## t-Te, lithium interstitial defect (Li_i)
DD-RSH-CAM results
d_NN(Li–Te) at q = +1: 2.79 angstrom

## α-GeTe, lithium incorporated on the germanium sublattice (Li_Ge)
DD-RSH-CAM results
d_NN(Li–Te) at q = -1: 2.83 angstrom
Δr(Li) from the lattice site, q = -1: 0.04 angstrom